- α-BeO, Mg-on-Be substitution (MgBe), neutral, averaged over directions: PBEsol (partly with r2SCAN force constants) + T-matrix and Boltzmann transport (remark: the same calculation in r2SCAN missed its lab check) κ_lat(300 K) at a defect concentration of 1×10¹⁷ cm⁻³ 371 W/m·K, lattice component of the thermal conductivity at 300 K with 1 × 10¹⁸ defects per cm³ 367 W/m·K, phonon contribution to the thermal conductivity at 300 K with 1 × 10¹⁹ defects per cm³ 335 W/m·K, lattice thermal conductivity (LTC) with 1 × 10^20 defects/cm^3 at T = 300 K 208 W/m·K, lattice thermal conductivity at 300 K for a defect concentration of 1 × 10²¹ cm⁻³ 76.5 W/m·K
- monoclinic As₂Se₃ [C2/m, No. 12], Sn-on-As substitution (SnAs), on the 4i site with 6 Se neighbours at a mean 2.68 Å: DD-RSH-CAM (remark: this method missed its lab check) transition level ε(1+/1-) measured from the VBM 0.77 eV, transition level ε(1+/1-) measured down from the CBM 0.17 eV